Simulation summary

RPBE predicts that volume diffusion of Pb in fcc Rh (remark: the same calculation in r2SCAN missed its lab check) has a substitutional Pb energy relative to the most stable Pb site there of 0.00 eV and an energy of the Pb_Rh–V_Rh pair relative to the most stable Pb state there of 1.20 eV.